Computed values

TMA on Si(111) whose top Si atoms each carry one Cl, coverage 0.87 per nm², reacted: split into AlC2H6Cl (with Cl from the surface, unbound) and CH3 (on Si), 1 Al-C bond opened by RPBE-D3//r2SCAN+rVV10 (remark: not checked against measurements; counts from the monomer, though the vapour can be largely dimers; other products may be lower) -> reactive adsorption energy from the gas (negative if exothermic) -1.37 eV
HfCl4 adsorbed on bare amorphous HfO2, coverage 0.84 per nm², reacted: split into HfCl3 (on Hf and O) and Cl (on Hf), 1 Hf-Cl bond opened by RPBE-D3//r2SCAN+rVV10 (remark: not checked against measurements; one small patch, and a learned potential made the glass; other products may be lower) -> reactive adsorption energy from the gas (negative if exothermic) -3.17 eV
H<sub>2</sub>Se/α-Al<sub>2</sub>O<sub>3</sub>(0001) adsorption system, bare surface, coverage 0.73 per nm², reacted: split into SeH (on Al) and H (on O), 1 Se-H bond opened by ωB97M-V//r2SCAN+rVV10 (remark: not checked against measurements; other products may be lower) -> reactive adsorption energy from the gas (negative if exothermic) -1.65 eV
Hf(OiPr)4 adsorbed on α-cristobalite SiO2(101) with 4.9 single silanols per nm², coverage 0.61 per nm², reacted: HfC12H29O4 (with H from the surface, on O) by HSE06-D3//r2SCAN+rVV10 (remark: the same calculation in r2SCAN+rVV10 missed its lab check; counts from the monomer, though the vapour can be largely dimers; other products may be lower) -> reactive adsorption energy from the gas (negative if exothermic) -2.23 eV
Ta(NMe2)5 adsorbed on bare W(110), coverage 0.88 per nm², reacted: split into TaC8H24N4 (on W) and C2H6N (on W), 1 Ta-N bond opened by vdW-DF2 (remark: the same calculation in r2SCAN+rVV10 missed its lab check; other products may be lower) -> reactive adsorption energy from the gas (negative if exothermic) -0.93 eV
SiCl<sub>4</sub> on AlN(0001) where each top Al atom carries either NH<sub>2</sub> (three in four) or NH<sub>3</sub> (one in four), coverage 1.00 per nm², reacted: split into SiNH2Cl3 (with NH2 from the surface, unbound) and Cl (on Al), 1 Si-Cl bond opened by r2SCAN+rVV10 (remark: not checked against measurements; the slab has an unscreened polarization field; other products may be lower) -> reactive adsorption energy from the gas (negative if exothermic) -1.38 eV
Si2Cl6 adsorbed on bare rutile TiO2(110), coverage 0.87 per nm², reacted: split into Si2Cl4 (on O) and 2 × Cl (on Ti), 2 Si-Cl bonds opened by RPBE-D3//r2SCAN+rVV10 (remark: not checked against measurements; depends on the slab's thickness; other products may be lower) -> reactive adsorption energy from the gas (negative if exothermic) -2.65 eV
AlEt3 adsorbed on bare Mo(110), coverage 0.89 per nm², reacted: split into AlC4H10 (on Mo) and C2H5 (on Mo), 1 Al-C bond opened by r2SCAN+rVV10 (remark: this method missed its lab check; counts from the monomer, though the vapour can be largely dimers; other products may be lower) -> reactive adsorption energy from the gas (negative if exothermic) -3.12 eV
HBr adsorbed on Ir(111)-(2×2)-O with 0.25 ML O in fcc hollows, coverage 0.98 per nm², reacted: split into Br (on Ir) and H (on O), 1 Br-H bond opened by rev-vdW-DF2 (remark: not checked against measurements; other products may be lower) -> reactive adsorption energy from the gas (negative if exothermic) -1.28 eV
F2 adsorbed on bare Ge(100), with buckled dimers (p(2×2)), coverage 0.78 per nm², reacted: split into 2 × F (on Ge), 1 F-F bond opened by ωB97M-V//r2SCAN+rVV10 (remark: the same calculation in r2SCAN+rVV10 missed its lab check) -> reactive adsorption energy from the gas (negative if exothermic) -7.72 eV
phenol adsorbed on hydroxylated monoclinic ZrO2(-111), with 4.5 bridging OH per nm², coverage 0.75 per nm², reacted: split into C6H5O (on Zr) and H (on O), 1 O-H bond opened by HSE06-D3//r2SCAN+rVV10 (remark: not checked against measurements; other products may be lower) -> reactive adsorption energy from the gas (negative if exothermic) -2.03 eV
HfCp(NMe2)3 adsorbed on bare Si0.5Ge0.5(100), with buckled dimers (p(2×2)), coverage 0.82 per nm², reacted: split into HfC9H17N2 (on Ge) and C2H6N (on Si), 1 Hf-N bond opened by ωB97M-V//r2SCAN+rVV10 (remark: the same calculation in r2SCAN+rVV10 missed its lab check; one random arrangement of the alloy; other products may be lower) -> reactive adsorption energy from the gas (negative if exothermic) -3.01 eV
HCl on hydroxylated wurtzite-phase ZnO(0001) carrying 5.6 μ-OH groups per nm², coverage 0.92 per nm², reacted: split into Cl (on Zn) and H (on O), 1 Cl-H bond opened by rev-vdW-DF2//r2SCAN+rVV10 (remark: not checked against measurements; the slab has an unscreened polarization field) -> reactive adsorption energy from the gas (negative if exothermic) -2.18 eV
SiH2(NHtBu)2 adsorbed on Ru(0001), with a quarter layer of O in hcp hollows (2×2), coverage 0.57 per nm², reacted: split into SiC8H20N2 (on O and Ru) and 2 × H (on Ru), 2 Si-H bonds opened by rev-vdW-DF2 (remark: not checked against measurements; other products may be lower) -> reactive adsorption energy from the gas (negative if exothermic) -3.09 eV